Calculated properties

When As2 Ga1 In3 Sb2 in Amm2, no. 38 is calculated with GGA-PBEsol, the mean interatomic distance between antimony and its 4 nearest neighbouring atoms is 2.782 Å.
When a neutral K vacancy (V_K) (site 2 of 2) in Cl6 K2 Sb1 Tl1 in R3, no. 146 (30-atom cell, chemical potentials of the pure elements) is calculated with BLYP, the defect formation energy is 4.77 eV.
When Al4 Ca2 Pd1 Pt3 in P4̄m2, no. 115 is calculated with r²SCAN, the a is 4.311 Å and the c lattice constant is 10.07 Å.
When a Cl-for-Sn substitution (Cl_Sn) in antiperovskite Ca₃SnO in Pm3̄m, no. 221 (substituted fraction x = 1/7) is calculated with r²SCAN, the a is 4.825 Å, the ⟨d_NN⟩ (dopant site, 12-fold coordination) is 3.494 Å and the volume change per atom is 0.514 %.
When Co1 F6 Os1 in R3̄, no. 148 is calculated with r²SCAN, the atomic volume is 12.6 Å³/atom.
We ran GGA-PBEsol on a Mo-for-Mn substitution (Mo_Mn) in B2 Hf2 Mn1 in P4/mbm, no. 127 (substituted fraction x = 1/6) and found that its average DOS within approximately ±0.4 eV of the Fermi level is 0.442 states/eV per atom.
We ran TPSS on Y substituting for Nb in 2H-NbS2 in P63/mmc (1 in 8) (remark: doubtful: it includes the strain energy of another functional's geometry) and found that its ΔE_sub is -0.01 eV.
We ran PET-OMat-S (machine-learned potential) on Co5 Ir1 Rh2 in C222₁, no. 20 and found that its polycrystalline transverse sound velocity is 2.941 km s⁻¹ and its Θ_D (elastic) is 416.2 K.
When Au5 Ba2 Ga1 in I4mm, no. 107 is calculated with GGA-PBEsol, the calculated bandgap is 0.00 eV.
When the Ge1 Ir2 La1 Si1 (100) surface in I4mm, no. 107 (d_slab = 4.1 Å) is calculated with vdW-DF3-opt2 (remark: doubtful), the work function Φ is 4.32 eV.
We ran GGA-PBEsol on the Cd3 Cl2 O2 (001) surface in P2₁/c, no. 14 (d_slab = 8.9 Å) and found that its electron affinity χ is 4.77 eV.
When Co1 Fe4 Mn2 Pd5 in Pmm2, no. 25 is calculated with r²SCAN (remark: not the ground state), the average DOS within approximately ±0.4 eV of the Fermi level is 0.643 states/eV per atom, the spin polarisation near the Fermi level is -61.81 % and the maximum spin magnetic moment on a single atom is 4.153 μB.
We ran HISS on a neutral H interstitial in NbWMo2C2 in P21 (24-atom cell) and found that its average DOS within approximately ±0.4 eV of the Fermi level is 0.359 states/eV per atom.
When Sn substituting for In in Cd2In3AlO8 in R-3m (1 in 6) is calculated with vdW-DF2 (remark: doubtful: it includes the strain energy of another functional's geometry), the ΔE_sub is 0.34 eV.
When Au1 P1 Sr1 in Pmmm, no. 47 is calculated with mTASK, the average DOS within approximately ±0.4 eV of the Fermi level is 0.161 states/eV per atom.
We ran r²SCAN on the C1 Hf1 N4 Zr4 (010) surface in Imm2, no. 44 (d_slab = 6.8 Å) and found that its average nearest-neighbour interatomic distance is 2.227 Å, its slab thickness between the outermost nuclei is 4.748 Å and its shortest interatomic distance is 2.136 Å.
When Ag8 Cu1 in R3̄, no. 148 is calculated with HSE06, the average DOS within approximately ±0.2 eV of the Fermi level is 0.242 states/eV per atom.
When Sr substituting for Pa in PaP2 in P4/nmm (1 in 8) is calculated with MACE-MPA-0 (machine-learned potential), the ΔE_sub is 1.74 eV.
We ran HSE06+D3 on Y substituting for La in LaH2I in P-3m1 (25% Y) and found that its a is 4.026 Å, its c lattice constant is 11.43 Å, its ⟨d_NN⟩ (dopant site, 7-fold coordination) is 2.384 Å and its volume change per atom is -3.622 %.
We ran HSE06 on the Al3 Ir1 Nb2 (101̄0) surface in P6₃/mmc, no. 194 (d_slab = 13.4 Å) and found that its calculated bandgap is 0.00 eV.
We ran GGA-PBEsol on a Sn-for-In substitution (Sn_In) in In1 Mg3 in P6₃/mmc, no. 194 (substituted fraction x = 1/12) (remark: doubtful) and found that its ΔE_sub is -0.18 eV.
We ran r²SCAN on the C2 Hf1 Si1 (010) surface in Pmc2₁, no. 26 (d_slab = 18.6 Å) and found that its specific surface energy is 2.24 J m-2.
When the Co5 Cu2 (100) surface in Immm, no. 71 (d_slab = 6.2 Å) is calculated with SevenNet-0 (machine-learned potential), the specific surface energy is 2.21 J m-2.
We ran SOGGA on Ni4 Ti3 in R3̄, no. 148 and found that its average DOS within approximately ±0.4 eV of the Fermi level is 0.900 states/eV per atom.